Simulation summary

* lithium nickel aluminum oxide (Li2Ni3AlO6) (space group C2): HSE06 hybrid DFT theoretical band gap 2.13 eV